clean TiN(100), reaction RuCpEt(CO)2 → Ru(C5H5)Et(CO)* + CO* (RuCpEt(CO)2 = dicarbonyl(cyclopentadienyl)(ethyl)ruthenium) at a full inhibitor layer of butanethiol (bound by BuSH → C4H9S* + ½ H2; 5.6 per nm²), less one molecule per cell,, 1.78 nm² supercell; r²SCAN+rVV10 (remark: a spectator ligand has slipped on or left its metal; an unconfirmed saddle; the inhibitors move aside, over an unknown barrier; the reference layer relaxed to a lower form); r‡(Ru–C) for the reacting atoms: 2.09 angstrom; r‡(C–Ti) for the reacting atoms: 2.39 angstrom